{"formula": "bare β-Si3N4(0001)", "case": "surface Si atom (bonded to 3 N, and to Cl of the adsorbate; 0.3 Å below the adsorbate-free surface's top heavy atom; Si-N 1.70 to 1.76 Å, Si-adsorbate Cl 2.08 Å) beside intact adsorbed TaCl5, coverage 0.67 per nm²", "xc": "HSE06 ΔSCF on r²SCAN+rVV10 geometries", "remark": "its lab check passed, but had no case like this; the surface is metastable, as it has a lower form; partly dissociated, with a bond stretched by over 18%", "E_B(Si 2p3/2) (adsorbate-free surface E_vac = 0, calibrated to one experimental line) [eV]": 108.17, "Si 2p3/2 BE shift from the substrate signal [eV]": 1.36}